Simulation summary

* NiCl2 (nickel dichloride), nanosheet, biaxial in-plane strain ε = +2.4%: PBEsol lowest optical phonon frequency at Γ (imaginary shown as negative) 169.9 cm⁻¹
* PdIrGeSi (Pm, monoclinic): SevenNet-0 (machine-learned potential) lowest optical phonon frequency at Γ (imaginary shown as negative) 53.80 cm⁻¹